First-principles data

Task: estimate the PET-OMAD-S (machine-learned potential) result for tetragonal Ga4InCuTe8 in P-42m (remark: without LO-TO splitting).
Answer: highest Γ-point phonon frequency 227 1/cm

Task: estimate the PET-OMAD-S (machine-learned potential) result for orthorhombic In4As3Bi in Amm2 (remark: without LO-TO splitting).
Answer: highest Γ-point phonon frequency 208 1/cm